Simulation summary

| compound | space group | theory | remark | formation energy [eV per atom] |
|---|---|---|---|---|
| tetragonal InAlGa2Cu4Pd4Zr4 | I-42m | DFT (r2SCAN) | - | -0.6 |
| TaTiSn2Se8 | C2/m | TPSS | doubtful: it includes the strain energy of another functional's geometry | -0.7 |
| orthorhombic mercury tetraborate | Cmcm | MS1 | - | -2.0 |
| cubic AlMoF6 | Fm-3m | DFT (PBEsol) | - | -2.8 |
| orthorhombic ordered ZrSi1.5Ge0.5 | Amm2 | AM05 | doubtful: it includes the strain energy of another functional's geometry | -0.7 |
| Cu2CdSnSe4 | C2 | rev-vdW-DF2 | - | -0.2 |
| rhombohedral AgPdPt2Mg4 | R-3m | DFT-LDA | - | -0.7 |
| tetragonal RhIn2 | I4/mcm | AM05 | doubtful: it includes the strain energy of another functional's geometry | -0.3 |
| tetragonal CuPt6Zr | P4/mmm | hybrid DFT (HSE06) | doubtful: it includes the strain energy of another functional's geometry | -0.7 |
| tetragonal IrRh4La2As3 | P-4m2 | DFT-LDA | doubtful: it includes the strain energy of another functional's geometry | -0.8 |
| L12 Pt3Ti | - | PET-OMAD-S (machine-learned potential) | - | -0.9 |
| Nb3GaN | Cmcm | SCAN+rVV10 | doubtful: it includes the strain energy of another functional's geometry | -0.9 |